First-principles data

formula & method & density of states within about 0.4 eV of the Fermi level [states/eV per atom] \\
\hline
A15 GaNb$_3$ & rSCAN & 1.229 \\